## reaction Si(CH3)3(OC(CF3)(CHC(CF3)(O)))* → hfac* + Si(CH3)3* on Ru(0001), hfac: hexafluoroacetylacetonate
harmonic transition-state theory on rev-vdW-DF2 results
remark: this method missed its lab check on barriers
log10 of the rate constant of the forward reaction in s⁻¹ at 200 °C: 2.5
log10 of the rate constant of the forward reaction in s⁻¹ at 300 °C: 4.1
log10 of the rate constant of the forward reaction in s⁻¹ at 400 °C: 5.3
300 °C reverse rate constant per site at unit coverages, log10(k/s⁻¹): 3.7
base-10 logarithm of the reactive sticking coefficient at 300 °C: 0.0

## the reaction cyclo[C(CH2CH3)CH2CH2CH2CH]* → cyclo[C(CH2CH3)CH2CH2CHCH]* + H* on Rh(111)
harmonic transition-state theory on r²SCAN+rVV10//rev-vdW-DF2 results
remark: the same calculation in rev-vdW-DF2 missed its lab check on barriers; the slab's lower magnetic state isn't used
log10 of the rate constant of the forward reaction in s⁻¹ at 200 °C: 11.1
log10 of the rate constant of the forward reaction in s⁻¹ at 300 °C: 11.4
log10 of the rate constant of the forward reaction in s⁻¹ at 400 °C: 11.7
300 °C reverse rate constant per site at unit coverages, log10(k/s⁻¹): 6.1
base-10 logarithm of the reactive sticking coefficient at 300 °C: 0.0

## CH3OH* → CH2OH* + H* on the Al-terminated Al3Ta(110) surface
harmonic transition-state theory on RPBE//rev-vdW-DF2 results
log10 of the rate constant of the forward reaction in s⁻¹ at 200 °C: -5.1
log10 of the rate constant of the forward reaction in s⁻¹ at 300 °C: -2.1
log10 of the rate constant of the forward reaction in s⁻¹ at 400 °C: 0.0
base-10 logarithm of the reactive sticking coefficient at 300 °C: -16.1

## reaction CHC* → CH* + C* on Si-terminated hexagonal MoSi2(10-11)
harmonic transition-state theory on r²SCAN+rVV10//rev-vdW-DF2 results
remark: the same calculation in rev-vdW-DF2 missed its lab check on barriers
log10 of the rate constant of the forward reaction in s⁻¹ at 200 °C: -8.9
log10 of the rate constant of the forward reaction in s⁻¹ at 300 °C: -5.0
log10 of the rate constant of the forward reaction in s⁻¹ at 400 °C: -2.2
300 °C reverse rate constant per site at unit coverages, log10(k/s⁻¹): -4.5

## SiI3OC(CH3)(CHC(CH3)(O))(a) → acac(a) + SiI3(a) on CoSi (100) with Co/Si termination, acac: acetylacetonate
harmonic transition-state theory on RPBE//rev-vdW-DF2 results
remark: a lower, chelated state may have been missed; only an estimate, as no saddle converged; further bonds break past the saddle
log10 of the rate constant of the forward reaction in s⁻¹ at 200 °C: 8.9
log10 of the rate constant of the forward reaction in s⁻¹ at 300 °C: 9.8
log10 of the rate constant of the forward reaction in s⁻¹ at 400 °C: 10.5

## MoO2* → MoO* + O* on the Si-terminated Mo3Si(110) surface
harmonic transition-state theory on optB88-vdW//rev-vdW-DF2 results
remark: the same calculation in rev-vdW-DF2 missed its lab check on barriers
log10 of the rate constant of the forward reaction in s⁻¹ at 200 °C: 0.2
log10 of the rate constant of the forward reaction in s⁻¹ at 300 °C: 2.4
log10 of the rate constant of the forward reaction in s⁻¹ at 400 °C: 4.0
300 °C reverse rate constant per site at unit coverages, log10(k/s⁻¹): 9.4

## scission of surface-bound Sc(C2H4)I2 into surface-bound ScI2 and C2H4 on the Al/Sc termination of Al3Sc(111)
harmonic transition-state theory on RPBE//rev-vdW-DF2 results
log10 of the rate constant of the forward reaction in s⁻¹ at 200 °C: 11.0
log10 of the rate constant of the forward reaction in s⁻¹ at 300 °C: 11.7
log10 of the rate constant of the forward reaction in s⁻¹ at 400 °C: 12.1
300 °C reverse rate constant per site at unit coverages, log10(k/s⁻¹): 12.1

## the reaction MoO(OH)I2* → MoOI2* + OH* on Mo(321)
harmonic transition-state theory on RPBE//rev-vdW-DF2 results
remark: a bond is so stretched that an adsorbate may be little more than its pieces; the barrier may be far too high, as the path may not begin at the reactant's lowest pose
log10 of the rate constant of the forward reaction in s⁻¹ at 200 °C: 10.0
log10 of the rate constant of the forward reaction in s⁻¹ at 300 °C: 10.5
log10 of the rate constant of the forward reaction in s⁻¹ at 400 °C: 10.9
300 °C reverse rate constant per site at unit coverages, log10(k/s⁻¹): 3.7

## TiI4(ads) + AlCl3(ads) → AlCl3I(ads) + TiI3(ads) on Al-terminated γ-TiAl(110)
harmonic transition-state theory on optB88-vdW//rev-vdW-DF2 results
remark: the same calculation in rev-vdW-DF2 missed its lab check on barriers; an adsorbed state has a lower form, perhaps behind a barrier; DFT didn't follow the whole path
log₁₀(k_1/s⁻¹), forward step, per site with θ = 1 for each adsorbed reactant, T = 200 °C: 10.7
log₁₀(k_1/s⁻¹), forward step, per site with θ = 1 for each adsorbed reactant, T = 300 °C: 10.9
log₁₀(k_1/s⁻¹), forward step, per site with θ = 1 for each adsorbed reactant, T = 400 °C: 11.0

## reaction Co(iPr-amd)2* + O* → Co(CH3CH(CH2)NC(CH3)NCH(CH3)CH3)(iPr-amd)* + OH* on Co(0001), iPr-amd: N,N'-diisopropylacetamidinate
harmonic transition-state theory on RPBE//rev-vdW-DF2 results
remark: the barrier may be far too high, as the path may not begin at the reactant's lowest pose
log₁₀(k_1/s⁻¹), forward step, per site with θ = 1 for each adsorbed reactant, T = 200 °C: -15.7
log₁₀(k_1/s⁻¹), forward step, per site with θ = 1 for each adsorbed reactant, T = 300 °C: -11.1
log₁₀(k_1/s⁻¹), forward step, per site with θ = 1 for each adsorbed reactant, T = 400 °C: -7.8
300 °C reverse rate constant per site at unit coverages, log10(k/s⁻¹): -5.9

## elementary step CH3N(C)CH3* → N(CH3)2* + C* on RhAl(110) with mixed Al/Rh termination
harmonic transition-state theory on r²SCAN+rVV10//rev-vdW-DF2 results
remark: the same calculation in rev-vdW-DF2 missed its lab check on barriers
log10 of the rate constant of the forward reaction in s⁻¹ at 200 °C: -7.2
log10 of the rate constant of the forward reaction in s⁻¹ at 300 °C: -3.7
log10 of the rate constant of the forward reaction in s⁻¹ at 400 °C: -1.2
300 °C reverse rate constant per site at unit coverages, log10(k/s⁻¹): 8.9

## reaction HCl* → Cl* + H* on Si-terminated C54-TiSi2(111) precovered with 7.3 Cl per nm², 1.36 nm² cell
harmonic transition-state theory on RPBE//rev-vdW-DF2 results
remark: the surface itself rearranges; the layer rearranges into a lower form than its reference; the layer has a lower arrangement that the search missed; counts from the reactant's rearranged layer; the top may be too high, as its layer is in a higher form than the reactant's; may include a further rebuilding of the surface; the reactant is unbound in this method, so this means little
log10 of the rate constant of the forward reaction in s⁻¹ at 200 °C: 9.4
log10 of the rate constant of the forward reaction in s⁻¹ at 300 °C: 9.8
log10 of the rate constant of the forward reaction in s⁻¹ at 400 °C: 10.0

## elementary step Si2H6(ad) → SiH3SiH2(ad) + H(ad) on acac-modified Ir(111) (ligand density 3.1 nm⁻²), 1.61 nm² cell, acac: acetylacetonate
harmonic transition-state theory on rev-vdW-DF2 results
remark: this method missed its lab check on clean surfaces' barriers; it may split as it lands; the layer has a lower arrangement that the search missed; the barrier may be too high, as the path starts above the reactants' lowest state; the layer rearranges into a higher form than its reference, and a lower one may exist; the search may have missed a lower arrangement of the layer; the saddle is mainly another motion than the bond's breaking
log10 of the rate constant of the forward reaction in s⁻¹ at 200 °C: 5.3
log10 of the rate constant of the forward reaction in s⁻¹ at 300 °C: 6.3
log10 of the rate constant of the forward reaction in s⁻¹ at 400 °C: 7.0

## the reaction CH2CHCHC* → CHCHCHC* + H* on Si-terminated TiSi(210) (axes b < c < a)
harmonic transition-state theory on rev-vdW-DF2 results
remark: this method missed its lab check on barriers
log10 of the rate constant of the forward reaction in s⁻¹ at 200 °C: 6.4
log10 of the rate constant of the forward reaction in s⁻¹ at 300 °C: 7.5
log10 of the rate constant of the forward reaction in s⁻¹ at 400 °C: 8.3
300 °C reverse rate constant per site at unit coverages, log10(k/s⁻¹): 3.5

## ligand-elimination step CuCl* + Si* → Cu* + SiCl* on Cu(111)
harmonic transition-state theory on optB88-vdW//rev-vdW-DF2 results
remark: the same calculation in rev-vdW-DF2 missed its lab check on barriers; the saddle is only one stage's, and another may be higher; a lower minimum lies just before the saddle; DFT didn't follow the whole path
log₁₀(k_1/s⁻¹), forward step, per site with θ = 1 for each adsorbed reactant, T = 200 °C: 13.0
log₁₀(k_1/s⁻¹), forward step, per site with θ = 1 for each adsorbed reactant, T = 300 °C: 13.1
log₁₀(k_1/s⁻¹), forward step, per site with θ = 1 for each adsorbed reactant, T = 400 °C: 13.1

## decomposition of surface-bound SiH3SiH2 to surface-bound SiH3 and SiH2 on silicon-terminated CoSi2(111)
harmonic transition-state theory on RPBE//rev-vdW-DF2 results
remark: a bond is so stretched that an adsorbate may be little more than its pieces; no saddle was found on the path
log10 of the rate constant of the forward reaction in s⁻¹ at 200 °C: 11.5
log10 of the rate constant of the forward reaction in s⁻¹ at 300 °C: 11.9
log10 of the rate constant of the forward reaction in s⁻¹ at 400 °C: 12.2